Computed values

Formula, Space group, System, Theory, Remark, Result
BaRa3F8, "Pm-3m, no. 221", -, r2SCAN+D3(BJ), -, volume 21.1 Å³ per atom
Hf3TaS2Te6, "P2/m, no. 10", -, HISS+SOC, -, density of states within about 0.4 eV of the Fermi level 0.283 states/eV per atom
RhAsP, P21/c, -, PBEsol, -, hole mass (harmonic mean over directions) 0.239 m_e; median energy of the optical transitions 2.881 eV
(10-10)-oriented AuCuSn2 surface, "P-3m1, no. 164", 3.7 Å thick film, PBEsol, -, work function 4.41 eV
(100)-oriented V10Mn surface, "C2/m, no. 12", 20.6 Å thick film, OFR2, doubtful: it includes the strain energy of another functional's geometry, surface energy 2.97 J/m²
(010)-oriented Ga2BP3 surface, "Cm, no. 8", 16.3 Å thick film, HISS, -, calculated smallest direct gap 1.823 eV
InGa2Te2Se, "Cm, no. 8", "sheet, 2 layers thick", optB88-vdW, -, hole mass (harmonic mean over directions) 0.454 m_e
InMnI3, C2/m, -, PBEsol, not the ground state, lattice constant a 13.65 Å; lattice constant b 10.37 Å; lattice constant c 5.336 Å; density 4.840 g/cm³; mean distance to the nearest neighbour 2.779 Å; β of the conventional cell 90.45 °
GeSeTe, "C2, no. 5", "neutral missing Se atom, 36-atom supercell", HSE06, -, calculated widest gap near the Fermi level 1.155 eV; calculated gap between filled and empty levels 1.155 eV
(110)-oriented Co3Al2Si surface, "P4/mmm, no. 123", 7.9 Å thick film, HSE06, -, density of states within about 0.2 eV of the Fermi level 0.245 states/eV per atom; spin polarisation near the Fermi level 38.59 %; largest spin moment on one atom 1.731 μB
(010)-oriented La3Co2Ga3 surface, "C2/m, no. 12", 8.7 Å thick film, r²SCAN, -, surface energy 1.35 J/m²
(100)-oriented Cs2PdI2Cl4 surface, "I4/mmm, no. 139", 8.0 Å thick film, r²SCAN, -, ionization potential 6.61 eV
(110)-oriented ScPtPdIn surface, "F-43m, no. 216", 6.9 Å thick film, HISS+SOC, -, work function 4.30 eV
(10-10)-oriented NiAuIn2 surface, "P-3m1, no. 164", 10.8 Å thick film, PET-OMat-S (machine-learned potential), -, surface energy 0.61 J/m²
titanium disulfide, "I4/m, no. 87", "neutral missing S atom (site 2 of 2), S-rich environment, 36 atoms per supercell", HSE06, doubtful: it includes the strain energy of another functional's geometry, defect formation energy 1.97 eV
Fe2CoGaC, "P2/m, no. 10", "substitutional Hg impurity at the Ga site, 1 out of 6", HSE06, doubtful: the cell isn't fully relaxed, density of states within about 0.4 eV of the Fermi level 0.257 states/eV per atom; spin polarisation near the Fermi level 6.52 %; net spin moment of the cell 41.34 μB; largest spin moment on one atom 2.820 μB